DFT results

Within SOGGA11, Hf3PtZn2 (P-3m1) is found to have a theoretical energy band gap of 0.0 eV.

WVSe$_2$Te$_2$ (#156) was studied in SCAN+rVV10, where its atomic volume equals 23 Å3/atom.

Within LDA+SOC, In$_2$Se$_2$BrI (#8) is found to have a theoretical E$_g$^dir of 0.973 eV.

BaCa2O3 (Immm) was studied in Hartree-Fock+SOC (remark: without LO-TO splitting), where its top zone-centre optical mode equals 415 cm-1.